First-principles data

stannite-type silver zinc tin sulfide, (110)-plane biaxial strain: +1% by RS-DDH -> calculated bandgap 1.41 eV
cubic AgAl5Se8 (No. 216) by PBEsol -> compression modulus 73 GPa
triclinic BiTlAg2I4Br2 (No. 1) by r²SCAN+SOC -> cell volume per atom 38.7 Å3/atom
monoclinic CuBO2 (No. 12) by HSE06 -> calculated bandgap 3.65 eV
rhombohedral Ta2AsP (No. 160) by MACE-MPA-0 (machine-learned potential) -> elastic stiffness coefficient c44 143.2 GPa, Hill-averaged Poisson ratio 0.286, longitudinal wave velocity of the polycrystalline aggregate 5.064 km/s, transverse elastic wave velocity in the polycrystal 2.770 km/s, Debye temperature Θ_D from the average sound velocity 362.8 K
trigonal Y2Cs2S3Te (No. 156), (0001)-plane biaxial strain: -1.5% by PBEsol -> ε_s 13.2
monoclinic InLu3C2F4 (No. 8) by r2SCAN -> E_form -2.34 eV per atom
Cu2MgGeTe4 (I-42m) by vdW-DF-cx (remark: doubtful: the gap is so narrow that the bands may be crossed or inverted) -> calculated bandgap 0.07 eV